First-principles data

hybrid DFT (HSE06) gives the Ga_Zr defect in baddeleyite (ZrO2) (overall spin moment 2 μB when the defect charge is +1, 1 μB when it is 0, metastable arrangement when it is +1) (remark: the same atoms are lower as another defect; from an extrapolated curve; such values missed their lab check) a relaxation energy (charge +1, from the geometry of charge 0) of 0.82 eV and a Huang Rhys factor (charge +1, from the geometry of charge 0) of 21. RPBE on r²SCAN geometries predicts that Na substituted at the W position in non-crystalline WSi2 (averaged over sites) (remark: not checked against measurements; a learned potential made the glass; the glass settled further at some sites; some hops don't start from their lowest state; sites were chosen for an easy hop of the host's atom) has a barrier to hop into a neighbouring W vacancy of 0.93 eV.